{"compound": "HoClF2", "space_group": "P42/mnm, #136", "method": "r²SCAN+rVV10", "formation energy [eV/atom]": -3.85}
{"compound": "La4N3S", "space_group": "R-3m, #166", "method": "HSE06", "magnetic moment [μB/atom]": 0.00}
{"compound": "Bi15GaO24", "space_group": "P1, #1", "system": "(10-1) facet", "method": "r2SCAN", "surface energy [J/m2]": 0.22}
{"compound": "In2SbHSe2", "space_group": "P21/m, #11", "system": "spin-restricted", "method": "r²SCAN+rVV10", "density [g/cm³]": 5.12, "cohesive energy [eV/atom]": 2.98}
{"compound": "AlGe", "space_group": "Pbca, #61", "method": "r2SCAN", "formation energy [eV/atom]": 0.06}
{"compound": "heideite (FeTi2S4)", "method": "r2SCAN", "magnetic moment [μB/atom]": 0.31}
{"compound": "Ca2BiO2(AsO4)", "space_group": "Cmc21, #36", "system": "neutral O vacancy", "method": "r²SCANh", "change of the net moment by a vacancy [μB]": 0.00}
{"compound": "Li2ZnSnS4", "space_group": "Pc", "method": "the study of doping limits (r²SCAN, against HSE06's band edges)", "n-type doping limit below the conduction-band bottom [eV]": 0.97, "p-type doping limit above the valence-band top [eV]": 0.89}
{"compound": "La3Bi2Te", "space_group": "Immm, #71", "method": "RPBE", "adsorption energy of H by RPBE [eV]": 0.33, "adsorption energy of OH by RPBE [eV]": -1.14, "adsorption energy of H less that of OH by RPBE [eV]": 1.47}
{"compound": "Sr15In16GeO40", "space_group": "P1, #1", "method": "r²SCANh", "calculated band gap with spin-orbit coupling [eV]": 2.22, "density [g/cm³]": 5.73, "energy above competing phases [meV/atom]": 86}
{"compound": "CaFeO2", "space_group": "P-421m", "system": "interstitial Fe", "method": "r²SCAN+U", "binding energy of one added Fe atom [eV]": -4.80, "volume that one added Fe atom takes up [Å³]": 12.1, "change of the cell's net moment with one Fe atom added [μB]": 2}
{"compound": "Zr5N2", "space_group": "C2/c", "system": "(110) surface", "method": "PBEsol", "work function [eV]": 3.50}
{"compound": "Ir3Si", "space_group": "I4/mcm, #140", "method": "PBEsol", "bulk modulus [GPa]": 329}
{"compound": "Mg3Se2S", "space_group": "P-3m1", "method": "r2SCAN", "density [g/cm³]": 3.73, "energy above competing phases [meV/atom]": 19, "cohesive energy [eV/atom]": 3.71}
{"compound": "Ca4ZnIn3", "space_group": "P4/mmm, #123", "method": "r2SCAN", "bulk modulus [GPa]": 38}
{"compound": "MgZnSi2P4", "space_group": "I-4, #82", "method": "HSE06", "calculated least direct gap [eV]": 2.01}